Computed values

At the PBEsol + transition-state theory with r2SCAN vibrations level, TiSi2 in Fddd (0.2 at.% excess Si, with a the shortest axis and c the longest) (remark: the same calculation in r2SCAN missed its lab check on diffusion in compounds; leaves out a mechanism that could be faster; a lower path may exist) shows an activation energy for net-transport (not tracer) diffusion of Si along the a axis at 300 °C of 1.60 eV, a log₁₀(D_a / cm² s⁻¹) for net Si transport at 100 °C (non-tracer) of -24.9, a log₁₀(D_a / cm² s⁻¹) for net Si transport at 300 °C (non-tracer) of -17.3 and a log₁₀(D_a / cm² s⁻¹) for net Si transport at 400 °C (non-tracer) of -15.2.
At the PBEsol + transition-state theory with r2SCAN vibrations level, ZrSi in Cmcm (0.2 at.% excess Zr) (remark: the same calculation in r2SCAN missed its lab check on diffusion in compounds; a lower path may exist) shows a diffusion activation energy Q of Si along [010] for net transport, not tracer diffusion, at 300 °C of 4.49 eV, a log10 D_Si (cm²/s) at 100 °C, ∥ b, net transport, not tracer of -62.7, a log10 D_Si (cm²/s) at 300 °C, ∥ b, net transport, not tracer of -41.5 and a log10 D_Si (cm²/s) at 400 °C, ∥ b, net transport, not tracer of -35.6.